{"compound": "vacuum-separated Hf0.5Zr0.5O2 (011) slab containing 6 cation planes and constructed from the non-centrosymmetric orthorhombic structure (space group Pca2_1)", "system": "spontaneous polarization along c, Hf/Zr/Hf/Zr plane sequence, 3 H2O/37 Å² adsorbed on each face, 1 H⁺/37 Å² shifted from the + face to the − face", "method": "r2SCAN+rVV10", "remark": "not checked against measurements", "avg. bond length (cation layer no. 1 from the +P surface) [Å]": 2.117, "avg. bond length (cation layer no. 2 from the +P surface) [Å]": 2.149, "avg. bond length (cation layer no. 3 from the +P surface) [Å]": 2.138, "avg. bond length (cation layer no. 4 from the +P surface) [Å]": 2.140, "avg. bond length (cation layer no. 5 from the +P surface) [Å]": 2.140, "avg. bond length (cation layer no. 6 from the +P surface) [Å]": 2.118}
{"compound": "CuAu-I Ga0.5Al0.5As", "system": "aluminum-site hafnium, chemically ordered alloy", "method": "HSE06 hybrid DFT", "remark": "this method missed its lab check", "highest thermodynamically stable charge state [e]": 1, "lowest stable net charge [e]": 0.00}